{"formula": "CoAgCu2", "sg": "Pmm2", "case": "-0.8% [001] uniaxial strain", "xc": "DFT-PBEsol", "longest Co–neighbour distance in the first coordination sphere [Å]": 2.643}
{"formula": "Ti4AgCu3", "sg": "Amm2", "xc": "DFT-PBEsol", "density of states within about 0.2 eV of the Fermi energy [states/eV per atom]": 0.608}
{"formula": "WMo3Te8", "sg": "Imm2", "case": "under 4.5 GPa pressure", "xc": "rev-vdW-DF2", "theoretical energy gap [eV]": 0.43}
{"formula": "NiFe2MoO6", "sg": "R3", "xc": "PBE+U", "average volume per atom [Å3/atom]": 11.1}